DFT results

Crystal & Theory & Shear modulus G [GPa] & Young's modulus (Y) [GPa] \\
\hline
CsCl-type ScAg & DFT-r2SCAN & 34 & 90 \\